Computed values

* TiBiS2 (P-6m2): r2SCAN-L magnetic moment per atom 0.23 Bohr magnetons per atom
* Rh4NiIrAl6 (I4/mmm): PET-OMat-S (machine-learned potential) ΔHf -0.98 eV atom⁻¹